r2SCAN+rVV10 gives a free-standing (001) film of 6 cation layers cut from tetragonal (P42/nmc) Hf0.5Zr0.5O2 (indexed on a 3.6 × 3.6 × 5.2 Å cell, Hf and Zr in alternate planes, with 2 × (O replaced by NH) on each face per 26 Å² cell) (remark: not checked against measurements; it may have no barrier to the lower form; only metastable) an ECoN in cation layer 1 from the surface (mean of both sides) of 5.0, an ECoN in cation layer 2 from the surface (mean of both sides) of 6.3 and an ECoN in cation layer 3 from the surface (mean of both sides) of 6.5. r2SCAN+rVV10 gives a T-phase (P42/nmc) ZrO2 (101) film with 5 layers of metal ions and vacuum on both sides (indexing cell 3.6 Å × 3.6 Å × 5.2 Å, HCl uptake of 3 per 45 Å² per side) (remark: not checked against measurements) an ECoN in cation layer 1 from the surface (mean of both sides) of 5.9, an ECoN in cation layer 2 from the surface (mean of both sides) of 6.2 and an ECoN in cation layer 3 from the surface (mean of both sides) of 6.3. r2SCAN+rVV10 gives the 2-cation-layer free-standing (001) slab of α-PbO2-structured TiO2 (Pbcn) (Miller indices referred to a 4.5 × 5.5 × 4.9 Å cell, clean surface) (remark: not checked against measurements; the film left that phase as it relaxed, and what it became depends on the search) an ECoN in cation layer 1 from the surface (mean of both sides) of 4.2. r2SCAN+rVV10 predicts that a free-standing HfO2 slab (parent phase: non-polar orthorhombic Pbcn, orientation: (110), cation layers: 4) (Miller indices referred to a 4.9 × 5.7 × 5.2 Å cell, clean surface) (remark: not checked against measurements) has an ECoN in cation layer 1 from the surface (mean of both sides) of 5.3 and an ECoN in cation layer 2 from the surface (mean of both sides) of 5.9. r2SCAN+rVV10 gives a free-standing (10-11) film of 2 cation layers cut from hexagonal (P-3m1) La2O3 (Miller indices referred to a 3.9 × 3.9 × 6.1 Å cell, clean surface) (remark: not checked against measurements; the film left that phase as it relaxed, and what it became depends on the search) an ECoN in cation layer 1 from the surface (mean of both sides) of 5.0. r2SCAN+rVV10 gives a free-standing (001) film of 6 cation layers cut from β (C2/m) Ga2O3 (indexed on a 12.2 × 3.0 × 5.8 Å cell, 2×1 cell, with 4 HF taken up on each face per 37 Å² cell) (remark: not checked against measurements) an ECoN in cation layer 1 from the surface (mean of both sides) of 4.8, an ECoN in cation layer 2 from the surface (mean of both sides) of 4.9 and an ECoN in cation layer 3 from the surface (mean of both sides) of 4.9.